Computed values

According to DFT (PBEsol), RbKTl₂Cl₄ (space group P2/m) has a cell volume per atom of 32 Å³ per atom. According to DFT-LDA, ordered Ba₀.₅Sr₀.₅Te (space group R3̄m) (-1.5% uniaxial strain along [11-20]) has a calculated minimum direct energy gap of 2.028 eV. At the r2SCAN+SOC level, In₅PAs₂Sb₂ (space group C2/m) (+4.5% shear strain between [001] and [010]) shows an electronic DOS in a window of about ±0.2 eV centered on the Fermi energy of 0.451 states/eV per atom. According to r2SCAN meta-GGA, ScZrRuCu (space group P4mm) has a ρ × λ parallel to the c axis of 9.140 10⁻¹⁶ Ω m².